At the r2SCAN level, Ca<sub>2</sub>La<sub>2</sub>Co (space group P4/mmm) shows a plasma frequency of 2.71 eV, an rms electron group velocity at E<sub>F</sub> of 3.40 ×10⁵ m/s and a λ × ρ<sub>0</sub> of 25.1 ×10⁻¹⁶ Ω m².
According to r2SCAN, LaIrSi (space group P213) has a plasma frequency of 2.52 eV, an rms electron group velocity at E<sub>F</sub> of 4.23 ×10⁵ m/s and a λ × ρ<sub>0</sub> of 33.8 ×10⁻¹⁶ Ω m².
According to r2SCAN, Cr<sub>3</sub>GaC (space group Pm-3m) has a plasma frequency of 3.05 eV, an rms electron group velocity at E<sub>F</sub> of 3.28 ×10⁵ m/s, a λ × ρ<sub>0</sub> of 17.6 ×10⁻¹⁶ Ω m² and a degree of spin polarization of the current of -34 %.
According to r2SCAN+U, Ba<sub>2</sub>Nd<sub>2</sub>Co<sub>4</sub>O<sub>11</sub> (space group P2/m) has a plasma frequency of 1.99 eV, an rms electron group velocity at E<sub>F</sub> of 4.18 ×10⁵ m/s, a λ × ρ<sub>0</sub> of 55.2 ×10⁻¹⁶ Ω m², a lowest Drude plasma frequency of 0.13 eV, a plasma frequency along the direction where it is highest of 2.81 eV and a figure of merit ρλ along the optimal transport axis of 27.1 ×10⁻¹⁶ Ω m².
According to r2SCAN, CaYAu<sub>2</sub> (space group P4/mmm) has a plasma frequency of 6.05 eV, an rms electron group velocity at E<sub>F</sub> of 7.17 ×10⁵ m/s, a λ × ρ<sub>0</sub> of 10.3 ×10⁻¹⁶ Ω m², a lowest Drude plasma frequency of 6.02 eV, a plasma frequency along the direction where it is highest of 6.11 eV and a figure of merit ρλ along the optimal transport axis of 10.1 ×10⁻¹⁶ Ω m².
At the r2SCAN level, Zr<sub>5</sub>ZnGe<sub>3</sub> (space group P6<sub>3</sub>/mcm) shows a plasma frequency of 3.05 eV, an rms electron group velocity at E<sub>F</sub> of 3.27 ×10⁵ m/s, a λ × ρ<sub>0</sub> of 18.6 ×10⁻¹⁶ Ω m², a lowest Drude plasma frequency of 2.17 eV, a plasma frequency along the direction where it is highest of 4.31 eV and a figure of merit ρλ along the optimal transport axis of 9.97 ×10⁻¹⁶ Ω m².
According to r2SCAN, Ti2TaMo2 (space group R-3m) has a plasma frequency of 3.96 eV, an rms electron group velocity at E<sub>F</sub> of 3.04 ×10⁵ m/s, a λ × ρ<sub>0</sub> of 10.4 ×10⁻¹⁶ Ω m², a lowest Drude plasma frequency of 3.88 eV, a plasma frequency along the direction where it is highest of 4.12 eV and a figure of merit ρλ along the optimal transport axis of 10.0 ×10⁻¹⁶ Ω m².
According to r2SCAN, La<sub>2</sub>Pt<sub>3</sub>CuSn<sub>4</sub> (space group P-4m2) has a plasma frequency of 4.67 eV, an rms electron group velocity at E<sub>F</sub> of 6.77 ×10⁵ m/s, a λ × ρ<sub>0</sub> of 15.6 ×10⁻¹⁶ Ω m², a lowest Drude plasma frequency of 3.85 eV, a plasma frequency along the direction where it is highest of 5.02 eV and a figure of merit ρλ along the optimal transport axis of 13.6 ×10⁻¹⁶ Ω m².